[HSE06 on r2SCAN+rVV10 geometries] non-polar orthorhombic (Pbcn) HfO2 with Al on 12.5% of the cation sites and compensating vacancies on 3.12% of the O sites, clamped to the polar phase's (001) plane at -2% biaxial strain, in its own lowest orientation, one quasi-random Hf28Al4O62 cell (remark: not checked against measurements; a more distorted form of the stress-free polar phase is lower): HOMO energy relative to the polar Pca2_1 film, anion-aligned = -0.34 eV, conduction-band-minimum shift from the polar Pca21 film's value, anion-aligned = -0.10 eV
[r²SCAN] rhombohedral LaAlO3 [R-3c], interstitial W: d_NN(W–O) at q = +2 = 1.97 angstrom, d_NN(W–O) at q = -1 = 2.13 angstrom
[r²SCAN] amorphous Ga-Zn-O with Ga:Zn = 5:1, O atom (bonded to 3 Ga; 3.18 Å from the defect) at an O vacancy (charge +2; the missing O was bonded to 3 Ga; nearest metals Ga at 1.9 Å, Ga at 2.2 Å, Ga at 2.3 Å, Ga at 3.0 Å and Ga at 3.5 Å) (remark: such values missed their lab check; a learned potential made the glass): C_Q(¹⁷O) = 6.27 MHz, EFG tensor asymmetry = 0.43
[HSE06 on r2SCAN geometries] amorphous Ga-Zn-O with Ga:Zn = 2:1, O atom (bonded to 3 Ga; 2.97 Å from the defect) at interstitial H (charge +1; as a hydroxyl; nearest metals Ga at 2.4 Å, Zn at 2.4 Å, Ga at 2.6 Å, Ga at 3.1 Å and Ga at 3.3 Å) (remark: such values missed their lab check; a learned potential made the glass): C_Q(¹⁷O) = 7.11 MHz
[rev-vdW-DF2] SiCl2N(CH3)2 on the Mo/Si-terminated (110) surface of tetragonal MoSi2 (remark: some starts fell apart, so it may be short-lived): q_ads (Bader) = -0.56 e, ΔΦ (after minus before adsorption) at one adsorbate per 1.25 nm² = 0.05 eV, highest harmonic vibrational frequency of the adsorbate = 3033 cm-1
[r2SCAN+rVV10] hydroxylated α-Al2O3(1-102) surface with 4.1 terminal and 4.1 bridging OH groups per nm², gain peak (mostly the O-H stretch of hydrogen-bonded OH bonded to three Al; the higher in wavenumber of 2 such) in the infrared difference spectrum (after less before, reacting groups only, field normal to the surface, 20 cm-1 line width) of the step O-H* + HfCl4 → O-HfCl3* + HCl, 1.2 nm² cell (remark: not checked against measurements; the product may have lower forms): per-cell gain in infrared absorption intensity, given as that of one equally tall line = 98 km/mol
[r2SCAN+rVV10] freestanding (010)-oriented nonpolar Pbcn HfO2 thin film with a thickness of 6 cation layers, indexed on a 4.9 × 5.7 × 5.2 Å cell, with 2 H2O taken up on each face per 25 Å² cell (remark: not checked against measurements; it may have no barrier to the lower form; sensitive to the arrangement of H; only metastable): effective co-ordination number of cation layer 1, counting inwards from the face whose vacuum level is higher = 5.8, effective co-ordination number of cation layer 2, counting inwards from the face whose vacuum level is higher = 5.9, effective co-ordination number of cation layer 3, counting inwards from the face whose vacuum level is higher = 5.9, effective co-ordination number of cation layer 4, counting inwards from the face whose vacuum level is higher = 5.9, effective co-ordination number of cation layer 5, counting inwards from the face whose vacuum level is higher = 5.9, effective co-ordination number of cation layer 6, counting inwards from the face whose vacuum level is higher = 5.8
[PBEsol ΔSCF on r2SCAN+rVV10 geometries] bare Rh(111), Br atom (bonded to Si, and to Rh of the surface; one of 3 alike) of intact adsorbed SiBr4, coverage 1.01 per nm² (remark: not checked against measurements; at best metastable, as a reacted form is lower): Br 3d5/2 BE shift (after adding the work function of the surface without adsorbates, reference: Br attached to Si in SiBr4 vapor) = -1.08 eV